ring cleavage of surface-bound cyclo[C(CH3)(NCH3)N(CH3)Si] to give the open-chain species SiC(CH3)(NCH3)2* on Ru(10-11) / rev-vdW-DF2 (remark: not checked against measurements; a pose with a barely broken bond is lower) / reaction energy (each species adsorbed separately) 0.65 eV
reaction Me-amd* + HI* → HMe-amd* + I* on Rh(111), HMe-amd: N,N'-dimethylacetamidine, Me-amd: N,N'-dimethylacetamidinate / rev-vdW-DF2 (remark: not checked against measurements) / reaction energy (each species adsorbed separately) -1.98 eV
CH3N(CH3)CHO* + O* → CH3N(CH3)CO* + OH* step on the (111) surface of Cu / rev-vdW-DF2 (remark: not checked against measurements) / reaction energy (each species adsorbed separately) -0.16 eV
bare TiN(100) surface, reaction HfCl4 → HfCl3* + Cl* at a full inhibitor layer of acetylacetone (enol) (bound by Hacac → C5H7O2* + ½ H2; 3.4 per nm²), simulation cell cross-section 1.78 nm² / optB88-vdW//r2SCAN+rVV10 (remark: not checked against measurements) / reaction energy (from the separated reactants to the adsorbed products) 0.12 eV
reaction Ru(tmm)(CO)* → Ru(tmm)* + CO* on Al-terminated RuAl(100), tmm: trimethylenemethane / optB88-vdW//rev-vdW-DF2 (remark: this method puts whole depositions too far uphill) / reaction energy (each species adsorbed separately) 1.32 eV
dissociation of adsorbed MoCl4 into MoCl3* and Cl* on Si-terminated t-MoSi2(112) (tetragonal) / rev-vdW-DF2 (remark: this method puts whole depositions too far uphill) / reaction energy (each species adsorbed separately) -2.12 eV
amorphous SiO2 with 4.1 OH per nm², reaction aniline → NHPh* + H* (by N-H scission, opening one of the surface's Si-O bonds), 1.45 nm² cell / HSE06-D3(BJ)//r2SCAN+rVV10 (remark: not checked against measurements; one patch of a glass that a learned potential made; the slab has a lower form) / reaction energy (from the separated reactants to the adsorbed products) -0.51 eV
RhI3(ads) → RhI2(ads) + I(ads) on RhAl(110) with mixed Al/Rh termination / RPBE//rev-vdW-DF2 (remark: this method puts whole depositions too far uphill) / reaction energy (each species adsorbed separately) -0.34 eV
β-phase Si3N4 (0001) surface functionalized with NH2 at 6.0 groups/nm² and NH at 6.0 groups/nm², etch step (*N)2(*NH)SiBr + H2O(g) → (*N)2SiBr(OH)···*NH2 (H2O adding across the Si-N back bond (to *NH)), supercell cross-section 1.50 nm² / RPBE//r2SCAN+rVV10 (remark: not checked against measurements; other bonds change too; the product isn't quite the equation's) / reaction energy (from the separated reactants to the product) -0.72 eV
AlH(CH3)2Cl* dissociation into AlH(CH3)Cl* and CH3* on the Al/Ir-terminated IrAl(110) surface / optB88-vdW//rev-vdW-DF2 (remark: this method puts whole depositions too far uphill; a bond is so stretched that an adsorbate may be little more than its pieces) / reaction energy (each species adsorbed separately) -0.38 eV
Br-transfer step from adsorbed WBr5 to the W(110) surface, WBr5* → WBr4* + Br* / rev-vdW-DF2 (remark: this method puts whole depositions too far uphill) / reaction energy (each species adsorbed separately) -1.13 eV
amorphous Al2O3 film surface with an areal OH density of 7.2/nm², reaction [C2H3O2]* + Mo(PhEt)2 → [C2H3O2]Mo(PhEt)* + PhEt (Mo(PhEt)2 = bis(ethylbenzene)molybdenum) at a full inhibitor layer of acetic acid (bound by AcOH + OH* → C2H3O2* + H2O; 5.4 per nm²), simulation cell cross-section 1.11 nm² / HSE06-D3(BJ)//r2SCAN+rVV10 (remark: not checked against measurements; one patch of a glass that a learned potential made; the reference layer relaxed to a lower form; the slab has a lower form) / reaction energy (from the separated reactants to the separated products) 1.19 eV
CH2CNC* dissociation into CH2C* and CN* on the Co/Si-terminated CoSi(100) surface / RPBE//rev-vdW-DF2 (remark: not checked against measurements) / reaction energy (each species adsorbed separately) 0.40 eV
reaction between adsorbed Al(CH3CH(CH2)CH3)2 and adsorbed CuI that yields adsorbed Al(CH3CH(CH2)CH3)2I and an adsorbed Cu atom on the Al-terminated (001) surface of θ-CuAl2 / r2SCAN+rVV10//rev-vdW-DF2 (remark: this method puts whole depositions too far uphill; the surface itself rearranges) / reaction energy (each species adsorbed separately) -0.13 eV
the reaction HCl* → Cl* + H* on Al-terminated γ-TiAl(110) / optB88-vdW//rev-vdW-DF2 (remark: not checked against measurements) / reaction energy (each species adsorbed separately) -1.68 eV
dissociation of adsorbed CH3OH into adsorbed CH3 and OH on the Al-terminated Al3Ta(110) surface / RPBE//rev-vdW-DF2 (remark: not checked against measurements) / reaction energy (each species adsorbed separately) -1.55 eV
hydrogen-passivated (2×1) reconstruction of the silicon (001) surface, outside the reaction site, reaction AsH2* + H* → AsH* + H2(g) (elimination from an adsorbed fragment; the group's H leaves with the other site's H) at the two atoms of one dimer (Ge-AsH2 and Ge-H), periodic surface cell, 2.36 nm² / rev-vdW-DF2//r2SCAN+rVV10 (remark: not checked against measurements) / reaction energy (to the separated products, at the best site found) 0.73 eV
dimer-reconstructed Si(100)-(2×1) surface with each dimer atom capped by one H, etch step F2(g) → F (on a further Si) + F (on its neighbour Si), with the surface's Si-Si parted (the first reaction of F2 near the Si-Si dimer bond of (*Si)2(*SiH)SiH; doped with As; As in place of a subsurface Si, two bonds from the site), 1.18 nm^2 surface supercell / RPBE//r2SCAN+rVV10 (remark: not checked against measurements) / reaction energy (from the separated reactants to the product) -5.69 eV
H2(ads) → 2 H(ads) on Mo(110) covered with 4.5 N(CH3)2 nm⁻², cell cross-section 1.12 nm^2 / r2SCAN+rVV10//rev-vdW-DF2 (remark: not checked against measurements; it may split as it lands) / reaction energy (each species adsorbed separately) -1.62 eV
HfO2 (amorphous), reaction Hf-O + H2O → Hf-OH + H-O of one molecule with one Hf-O bond, attack at Hf 7-fold coordinated by O, leaving O 2-fold coordinated by Hf with a 113° bond angle, one 1.92 Å bond chosen for low TS and product energies / rev-vdW-DF2 on r2SCAN+rVV10 geometries (remark: the same calculation in r2SCAN+rVV10 missed its lab check on reaction energies; a learned potential made the glass; other bonds change too; the search is unsure in glasses with a metal; the attacked bond doesn't fully break) / reaction energy (from the free gas and the empty glass, negative if favourable) -1.09 eV
surface reaction BHOC(CF3)(CHC(CF3)(O))(ads) → hfac(ads) + BH(ads) on Ir(111), hfac: hexafluoroacetylacetonate / optB88-vdW//rev-vdW-DF2 (remark: not checked against measurements) / reaction energy (each species adsorbed separately) 0.23 eV
dissociation of adsorbed SiHF2 into adsorbed SiF2 and H on Si/Ti-terminated C54 TiSi2(131) (a < b < c setting) / RPBE//rev-vdW-DF2 (remark: not checked against measurements) / reaction energy (each species adsorbed separately) 0.17 eV
bare (10-10) surface of GaN, etch step *NH2 + *NH → *N + NH3(g) (NH3 forming from NH2 and a neighbouring NH; once the site has reacted with 3 HF), supercell cross-section 0.99 nm² / HSE06-D3(BJ)//r2SCAN+rVV10 (remark: not checked against measurements; may include halogens' moves to other cations; other bonds change too; the initial surface may have a lower form) / reaction energy (to the separated products, at the best site found) 2.69 eV
reaction (Cp)* → CHCHCHCHCH* on Ni/Si-terminated NiSi(010) (axes b < a < c) / r2SCAN+rVV10//rev-vdW-DF2 (remark: not checked against measurements; the surface itself rearranges) / reaction energy (each species adsorbed separately) 0.46 eV
Al2SiO5 (amorphous), reaction Si-O + H2O → Si-OH + H-O of one molecule with one Si-O bond, at a typical Si–O–Si linkage of 144°, breaking bond 1.61 Å, target Si bonded to 4 O, leaving O to 2 Si / PBE0-D3(BJ) on r2SCAN+rVV10 geometries (remark: the same calculation in r2SCAN+rVV10 missed its lab check on reaction energies; a learned potential made the glass; the search is unsure in glasses with a metal) / reaction energy (from the free gas and the empty glass, negative if favourable) 0.43 eV
hydroxylated monoclinic ZrO2(-111), with 4.5 bridging OH per nm², reaction HfCp(OMe)3 → Hf(C5H5)(OMe)2* + OMe* (with one of the surface's OH pulled off it and onto the Hf; HfCp(OMe)3 = (cyclopentadienyl)trimethoxohafnium), 1.33 nm² cell / ωB97M-V//r2SCAN+rVV10 (remark: not checked against measurements; the product is barely a minimum) / reaction energy (from the separated reactants to the adsorbed products) -2.54 eV
clean InN(10-10), reaction Ge (adatom) + In (top layer) → Ge (top layer) + In (adatom) (an adatom's exchange into the top layer), 1.61 nm² cell / HSE06-D3(BJ)//r2SCAN+rVV10 (remark: not checked against measurements) / reaction energy -1.04 eV
reaction Co(CH3)Cl* + H* → CoCl* + CH4* on the Al/Co-terminated CoAl(110) surface / optB88-vdW//rev-vdW-DF2 (remark: this method puts whole depositions too far uphill; the program warned about an electronic state) / reaction energy (each species adsorbed separately) -0.20 eV
the reaction MoCpN* → Mo(Cp)* + N* on Mo/N-terminated β-Mo2N(001) / optB88-vdW//rev-vdW-DF2 (remark: this method puts whole depositions too far uphill) / reaction energy (each species adsorbed separately) 0.04 eV
elementary step AlH2Cl* + * → AlH2* + Cl* on Al3Ti(110) with Al termination / RPBE//rev-vdW-DF2 (remark: this method puts whole depositions too far uphill) / reaction energy (each species adsorbed separately) 0.34 eV
dissociation of adsorbed CNH2 into CNH* and H* on Si-terminated t-WSi2(112) (tetragonal) / optB88-vdW//rev-vdW-DF2 (remark: not checked against measurements; the surface itself rearranges) / reaction energy (each species adsorbed separately) -0.26 eV
otherwise H-covered diamond(001)-2×1, reaction Cl* + H* → HCl(g) (recombinative desorption) at the two atoms of one dimer (C-Cl and C-H), 1.01 nm² cell / HSE06-D3(BJ)//r2SCAN+rVV10 with a CCSD(T) cluster correction (remark: not checked against measurements) / reaction energy (to the separated products) 3.09 eV